First-principles data

| Formula | Case | Theory | Remark | Result |
|---|---|---|---|---|
| bilayer WSSe along the AbA BcB → AbA CaC sliding path (bottom layer Se-W-S, top layer S-W-Se, read upward) | under a normal load of 2 GPa, stacking sequence read from the bottom, uppercase = anion | optB86b-vdW | not checked against measurements; sensitive to the choice of valence shells | sliding activation barrier Ea 28.06 meV per unit cell; areal sliding energy barrier 3.103 meV/Å^2; maximum interfacial shear stress between the sliding layers 837 MPa |
| a bilayer of GaSe-type In2SSe (S-In-In-Se from the bottom) sliding from AbbA BaaB to AbbA CbbC stacking | sites lettered from the bottom, anions in capitals | r2SCAN+rVV10 | not checked against measurements | barrier to interlayer sliding starting from AbbA CbbC stacking 17.01 meV per unit cell; peak interlayer shear stress (out of AbbA BaaB stacking) 301 MPa |